DFT results

| Compound | Symmetry | Method | Result |
|---|---|---|---|
| MnNi6In | P4/mmm | GGA-PBEsol | density of states within about 0.2 eV of the Fermi level 1.014 states/eV per atom; spin polarisation near the Fermi level -22.28 %; largest spin moment on one atom 3.061 μB; magnetocrystalline anisotropy (positive for an easy axis) -0.023 meV/atom; magnetocrystalline anisotropy per volume (positive for an easy axis) -0.315 MJ/m³; orbital moment of the most magnetic element 0.016 μB |
| AlB<sub>4</sub>NP<sub>4</sub> | R3m | MS2 | density of states within about 0.2 eV of the Fermi level 0.135 states/eV per atom |